Crystal & Case & Theory & Remark & ε(+6/+5) − E_VBM, a-In2O3 [eV] & ε(+5/+4) − E_VBM, a-In2O3 [eV] \\
\hline
N on O's site with added H near the interface of amorphous HfO2 on amorphous In2O3 & 5.5 Å into the amorphous In2O3 from interface 1 & r²SCAN & one site in one model; one charge is only metastable; the passivant doesn't stay bonded at the defect; a nearby site is lower; a lower state of another sort isn't counted; includes a wider rearrangement of the stack; an unsure charge correction; the same calculation in HSE06 missed its lab check & 2.93 & 2.16 \\